Within r2SCAN, Ta2CuB2 [#13] is found to have a formation energy of -0.66 eV/atom.
HfRhAg3O5 [C2/m, no. 12] (spin-restricted) was studied in r2SCAN, where its mean atomic volume equals 14.2 Å³ per atom.